- In4GaAs4Sb (space group I-4m2), (100) surface, 8.6 Å film: mBEEF E_vac − E_CBM 4.17 eV